Q: What does r²SCAN + spin-orbit coupling give for Pd₂NiAl in Fmmm?
A: The magnetocrystalline anisotropy K is 0.11 MJ/m³ and the magnetic anisotropy energy (MAE) is 0.036 meV per magnetic atom.

Task: estimate the r²SCAN + spin-orbit coupling result for LiTi₃Se₆ in P3̄m1.
Answer: magnetocrystalline anisotropy K -0.084 MJ/m³, magnetic anisotropy energy (MAE) -0.054 meV per magnetic atom and spin magnetization 0.05 T

Q: What does r²SCAN + spin-orbit coupling give for V₂Ni₃Pd in Pmm2?
A: The magnetocrystalline anisotropy K is 0.0024 MJ/m³ and the magnetic anisotropy energy (MAE) is 0.0011 meV per magnetic atom.

Q: What does r²SCAN + spin-orbit coupling give for CrFe₂Ir₉ in P4/mmm?
A: The magnetocrystalline anisotropy K is -9.61 MJ/m³.

Q: What does r²SCAN + spin-orbit coupling give for CsBaMnS4 in P21/m?
A: The magnetocrystalline anisotropy K is 0.0026 MJ/m³ and the magnetic anisotropy energy (MAE) is 0.0032 meV per magnetic atom.

Task: estimate the r²SCAN + spin-orbit coupling result for Nb₂VFe₃ in P6₃/mmc.
Answer: magnetocrystalline anisotropy K -0.037 MJ/m³ and magnetic anisotropy energy (MAE) -0.0064 meV per magnetic atom

Task: estimate the r²SCAN + spin-orbit coupling result for Y₂CoIr₄P₃ in P4̄m2.
Answer: magnetocrystalline anisotropy K -0.29 MJ/m³ and magnetic anisotropy energy (MAE) -0.29 meV per magnetic atom

Q: What does r²SCAN + spin-orbit coupling give for Ti₃RuSe₆ in R3̄?
A: The magnetocrystalline anisotropy K is 0.044 MJ/m³ and the magnetic anisotropy energy (MAE) is 0.018 meV per magnetic atom.

Task: estimate the r²SCAN + spin-orbit coupling result for Sr₂LaRuO₆ in C2/m.
Answer: magnetocrystalline anisotropy K 0.11 MJ/m³ and magnetic anisotropy energy (MAE) 0.11 meV per magnetic atom

Task: estimate the r²SCAN + spin-orbit coupling result for Y2MnF8 in C2/m.
Answer: magnetocrystalline anisotropy K 0.0061 MJ/m³ and magnetic anisotropy energy (MAE) 0.0050 meV per magnetic atom

Q: What does r²SCAN + spin-orbit coupling give for VFe6Ge in P4/mmm?
A: The magnetocrystalline anisotropy K is -0.29 MJ/m³ and the magnetic anisotropy energy (MAE) is -0.025 meV per magnetic atom.

Q: What does r²SCAN + spin-orbit coupling give for Y2Co2Ru in C2/c?
A: The magnetocrystalline anisotropy K is 0.026 MJ/m³ and the magnetic anisotropy energy (MAE) is 0.0074 meV per magnetic atom.

Task: estimate the r²SCAN + spin-orbit coupling result for NbV₂Al in P4/mmm.
Answer: magnetocrystalline anisotropy K -0.089 MJ/m³ and magnetic anisotropy energy (MAE) -0.017 meV per magnetic atom

Q: What does r²SCAN + spin-orbit coupling give for HfFe₃Ge₂ in P6₃/mmc?
A: The magnetocrystalline anisotropy K is -0.17 MJ/m³ and the magnetic anisotropy energy (MAE) is -0.030 meV per magnetic atom.

Task: estimate the r²SCAN + spin-orbit coupling result for Cr₂S₂BrCl in Pmm2.
Answer: magnetocrystalline anisotropy K 0.023 MJ/m³ and magnetic anisotropy energy (MAE) 0.0092 meV per magnetic atom

Task: estimate the r²SCAN + spin-orbit coupling result for BaFe₂Al₉ in P6/mmm.
Answer: magnetocrystalline anisotropy K 0.036 MJ/m³ and magnetic anisotropy energy (MAE) 0.025 meV per magnetic atom